Simulation summary

cubic GeCO4 (F-43m, #216)
functional: PBEsol
elastic tensor component C11: 180.3 GPa
elastic tensor component C12: 143.9 GPa